Computed values

[RPBE//rev-vdW-DF2] SiF4 adsorbed on Si-terminated hexagonal MoSi2(10-11) (remark: the same calculation in rev-vdW-DF2 missed its lab check): adsorption energy (negative if bound) = 0.08 eV, formation energy (against HF(g), SiH4(g) and H2(g)) = -4.55 eV
[RPBE on r2SCAN+rVV10 geometries] parallel-plate capacitor of wurtzite-type ZnO(0001) with both Pt(111) plates grounded, 8 cation planes in the film, lattice mismatch taken up by straining the fcc platinum, sharp-interface monodomain model (remark: not checked against measurements; carriers spilled into the film in r2SCAN+rVV10, so barriers and fields reflect a pinned band edge, not the interface): out-of-plane electric field in the film (negative if it opposes the polarization) = 3.3 MV/cm
[r2SCAN] interstitial H in amorphous In-Ga-Zn oxide (In:Ga:Zn = 3:2:1), charge -1, as a hydroxyl whose O is bonded to Ga at 1.99 Å, Ga at 2.04 Å, with the next O 1.8 Å from H (remark: a learned potential made the glass; this method's wavenumbers just missed their lab check): harmonic O-H stretch wavenumber = 3320 cm-1, O-H bond length = 0.984 Å, Bader charge of H = 0.58 e
[LAK + Boltzmann transport with a constant mean free path] A15 Nb3Ga (Pm-3n), at the r2SCAN equilibrium geometry (remark: not checked against measurements; the lattice has imaginary phonons at 295 K in one or more functionals): transverse orbital magnetoresistance Δρ/ρ (averaged over three axes, with field times mean free path at 100 T nm) = 3.1 %, transverse orbital magnetoresistance Δρ/ρ (averaged over three axes, with field times mean free path at 1000 T nm) = 66 %, longitudinal orbital magnetoresistance Δρ/ρ (averaged over three axes, with field times mean free path at 100 T nm) = 1.2 %, longitudinal orbital magnetoresistance Δρ/ρ (averaged over three axes, with field times mean free path at 1000 T nm) = 11 %
[B2GP-PLYP-D3(BJ)//ωB97X-D3(BJ)] e + NbF4(NCO) → NCO + NbF4+ + 2e (dissociative ionization, gas phase) (remark: not checked against measurements): thermochemical threshold energy at 0 K = 12.17 eV
[one-shot HSE06 on r2SCAN+rVV10 orbitals and geometries] a free-standing (001) film of 6 cation layers cut from polar orthorhombic (Pca21) Hf0.5Zr0.5O2, polar axis c, Hf and Zr in alternate planes, with 1 HF taken up on each face per 26 Å² cell, faces named by its polarization as cut (remark: not checked against measurements; the film left that phase as it relaxed, and what it became depends on the search; sensitive to the arrangement of H; the k-mesh can miss a band edge): ionisation energy (polarization's positive face) = 8.92 eV, ionisation energy (polarization's negative face) = 8.93 eV, electron affinity (polarization's positive face) = 3.39 eV, electron affinity (polarization's negative face) = 3.39 eV, calculated band gap (counting any surface states) = 5.53 eV
[vdW-DF2] SiH2Cl2 on unpassivated, bare Rh(111), coverage 1.01 per nm², reacted: split into SiCl2 (on Rh) and 2 × H (on Rh), 2 Si-H bonds opened (remark: the same calculation in r2SCAN+rVV10 missed its lab check): reactive adsorption energy from the gas (negative if exothermic) = -1.74 eV
[RPBE//rev-vdW-DF2] the reaction SiCl2* → SiCl* + Cl* on Ni/Si-terminated NiSi(010) (axes b < a < c) (remark: the surface itself rearranges): activation barrier from the adsorbed reactant = 0.43 eV, energy of the transition state relative to the gas-phase reactant = -1.48 eV
[r2SCAN+rVV10] polar Pca2₁ ZrO2 containing Ni on 3.12% of cation sites together with compensating O-site vacancies on 1.56% of O sites, at zero stress, one Zr31NiO63 SQS realization, spatially uniform switching, roles of polar and spacer layers exchanged: mean travel of the anions relative to the cations = 0.541 Å, effective charge of an anion over its travel = -1.97 e
[transition-state theory on optB88-vdW//r2SCAN+rVV10] clean (111) surface of copper, MoCl5 adsorbed on a full inhibitor layer of ethanol (bound by EtOH → C2H5O* + ½ H2; 4.7 per nm²), in-plane cell area 1.48 nm² (remark: not checked against measurements; the inhibitors move aside, over an unknown barrier; with estimated vibrations): Arrhenius activation energy of molecular desorption (400 °C) = 2.21 eV, log10 of the rate constant of molecular desorption in s⁻¹ (250 °C) = -3.6, log10 of the rate constant of molecular desorption in s⁻¹ (400 °C) = 1.1, log10 of the rate constant of molecular desorption in s⁻¹ (550 °C) = 4.1
[ωB97M-V without VV10//ωB97X-D3(BJ)] gaseous LiF, name: lithium fluoride: dipole moment = 6.26 D
[r2SCAN on r2SCAN+rVV10 geometries] Ir(111)-(2×2) with 0.25 ML of O in fcc sites, C atom (in C6H15O3Si; bonded to 2 H, O and C; C-O 1.42 Å, C-C 1.51 Å; one of 2 alike) of reacted Si(OEt)4 (split into C6H15O3Si (on Ir and O) and C2H5O (on Ir)), adsorbed at a surface density of 0.98 × 10¹⁴ per cm² (remark: other products may be lower): Bader charge of C (ground state) = 0.50 e, Bader charge of C (with the core hole, counting its charge) = -0.56 e, adsorbate's gain of Bader electrons with the core hole (which overstates the charge transfer) = 0.39, range of the initial-state C 1s shifts over the like atoms (highest less lowest) = 0.15 eV
[r2SCAN] Ga vacancy with added 2 H near the interface of amorphous HfO2 on amorphous InGa3Zn2O8, 3.0 Å from interface 1 on the amorphous InGa3Zn2O8 side (remark: one site in one model; the passivant doesn't stay bonded at the defect; this method missed its lab check): O-H bond length (charge state +2) = 0.972 Å, harmonic O-H stretch wavenumber (charge state +2) = 3632 cm-1, anharmonic O-H stretch wavenumber (charge state +2) = 3440 cm-1, harmonic O-D stretch wavenumber (charge state +2) = 2644 cm-1, anharmonic O-D stretch wavenumber (charge state +2) = 2542 cm-1
[HSE06] c-BN, interstitial silicon atom (remark: a lower state may be missing; this method missed its lab check): highest stable charge = 4 e
[ωB97X-D3(BJ)] gaseous SnH3(OMe)⁻, doublet, anion of: trihydrido(methoxo)tin (remark: the ion is at best metastable): largest H-Sn-O angle = 166 degrees
[rev-vdW-DF2] adsorbed AlBr(N(CH3)2)2 on the aluminum-terminated (110) surface of Al3Ta (remark: this method missed its lab check on binding energies): harmonic free energy of adsorption at 10 Pa (200 °C) = -1.55 eV, harmonic free energy of adsorption at 10 Pa (300 °C) = -1.23 eV, harmonic free energy of adsorption at 10 Pa (400 °C) = -0.91 eV
[B2GP-PLYP-D3(BJ)//ωB97X-D3(BJ)] gas-phase dissociation Mg(NHMe)2 → Mg(NHMe) + NHMe (remark: not checked against measurements): bond dissociation energy at 0 K = 3.13 eV
[RPBE//rev-vdW-DF2] dissociation of adsorbed BN into adsorbed B and N on Al/Ir-terminated IrAl(110): activation barrier from the adsorbed reactant = 1.65 eV
[DLPNO-CCSD(T)/CBS//B3LYP-D4 plus ωB97M-V/SMD solvation] HF-mediated Si–N bond cleavage in the Si(NH2)2F-NHSiH3 cluster model of SiN_x in water, no further explicit waters, etchant at 1 mol/L, associative path (remark: this method missed its lab check; probably overstates the barrier, as another protonated group would leave first; ωB97M-V's Si-N barriers are far below those from measured etch rates): Gibbs energy barrier at 25 °C (largest rise from the reactants or any minimum reached first, even off the path) = 134.2 kJ/mol, log10 of the Eyring rate per bond in s⁻¹ (25 °C, 1 mol/L of etchant) = -10.7
[TASK on r2SCAN geometries] InGaZnO4 (space group R3m) doped with 3.1×10²¹ cm⁻³ H on 6.25% of the O sites, crystal with Ga and Zn in separate layers, periodic array of neutral dopants, site beside 1 Ga and 3 Zn, at the undoped r2SCAN lattice, no spin-orbit coupling (remark: not checked against measurements): band velocity relative to the undoped band's (corrected for the array's band folding, at the Fermi surface) = 0.79, spectral weight kept by the unfolded band (at the Fermi surface) = 73 %, share of the band on H (at the Fermi surface) = 1.1 %, share of the band on the replaced atom before doping (at the Fermi surface) = 2.4 %
[optB88-vdW//rev-vdW-DF2] the reaction HCOOH* + O* → HCOO* + OH* on Mo(321) (remark: not checked against measurements): reaction energy (each species adsorbed separately) = -0.71 eV
[LDA] w-GaN:Sc with Sc at 33.3% of cation sites, (0001)-oriented film at -2% epitaxial strain, biaxial, one Ga32Sc16N48 special quasirandom structure, uniform switching through the hexagonal layered (h-BN-type) phase: spontaneous polarization (half the charge switched along c) = 129.2 μC/cm²
[r2SCAN] amorphous InGaZnO4, O atom (bonded to 1 In and 2 Ga; 3.57 Å from the defect) at an O vacancy (charge +2; the missing O was bonded to 1 In, 1 Ga and 1 Zn; nearest metals Ga at 2.3 Å, In at 2.5 Å, Zn at 2.7 Å, Ga at 2.7 Å and Ga at 3.2 Å) (remark: such values missed their lab check; a learned potential made the glass): quadrupole coupling C_Q of ¹⁷O = 3.88 MHz, field-gradient asymmetry η = 0.35
[RPBE on rescaled r2SCAN geometries] cubic Al (Fm-3m), interstitial nitrogen atom, p(NH3) = p(H2) = 1 bar, assuming no compound formation (remark: the same calculation in r2SCAN missed its lab check on heats of solution; beyond the dilute limit, so only a formal value): log10 of the solubility in N atoms per host atom (100 °C) = -0.8, log10 of the solubility in N atoms per host atom (400 °C) = 0.2, log10 of the solubility in N atoms per host atom (800 °C) = 0.8
[PBE0-D3(BJ)//ωB97X-D3(BJ)] electron-impact cracking of SiF3(OH) gas to SiF2(OH)⁺ + F + 2e⁻ (remark: not checked against measurements): thermochemical threshold energy at 0 K = 15.10 eV
[r2SCAN+rVV10] free-standing (-101) slab of monoclinic (P21/c) HfO2 with 16 cation layers, adsorbate-free (remark: this method missed its lab check): change from the bulk in the spacing between cation layers 7 and 8 (counted from the surface, mean of both faces) = -0.1 %, change from the bulk in the spacing between cation layers 8 and 9 (counted from the surface, mean of both faces) = 0.0 %
[r2SCAN-D4//ωB97X-D3(BJ)] the gas-phase dissociative electron attachment e⁻ + Sc(SiH3)3 → Sc(SiH3)2⁻ + SiH3 (remark: not checked against measurements; a ground state's spin is unsure): thermochemical threshold energy at 0 K = 0.71 eV
[B2GP-PLYP-D3(BJ)//ωB97X-D3(BJ)] gaseous W(PF3)2, name: bis(trifluorophosphine)tungsten (remark: not checked against measurements): vertical ionization energy = 7.88 eV, vertical electron affinity = 1.83 eV, adiabatic electron affinity = 2.15 eV, anion vertical detachment energy = 2.47 eV
[TASK] vacant O site near the amorphous HfO2/monolayer WS2 interface, layer: amorphous HfO2, distance from interface 1: 6.1 Å, bonded atoms: 3 Hf (remark: one site in one model; includes a wider rearrangement of the stack; not converged with the cell's size; a lower structure may be missing; the same calculation in HSE06 missed its lab check): effective correlation energy U (charge +1) = -0.10 eV
[r2SCAN+rVV10] pseudomorphic Cu on Ag(110), 1 monolayer: work function = 4.42 eV, shortest distance from the first layer to substrate Ag = 2.54 Å, Bader charge per atom of the first layer = 0.07 e, magnitude of the top layer's Hirshfeld spin moment per atom = 0.00 μB, top layer's d-band centre relative to the Fermi level = -2.12 eV
[optB88-vdW on rev-vdW-DF2 geometries] bare Ru(0001), ordered monolayer of the phosphonic acid C2H7O3P (R-PO(OH)2 → RPO3H* + ½ H2, R = ethyl), 3.97 molecules per nm², 1 per cell (remark: not checked against measurements): reaction energy per molecule (from the uncoated surface and the gas, negative if favourable) = -2.29 eV
[rev-vdW-DF2] reaction Al(EtCp)* → Al* + (EtCp)* on Al/Ni-terminated NiAl(110): Al-C distance in the transition state (breaking bond) = 3.50 Å, magnitude of the transition state's imaginary frequency (rigid slab) = 36 cm-1, net Bader charge on the adsorbate in the transition state = 0.02 e, zero-point correction to the forward barrier = -0.10 eV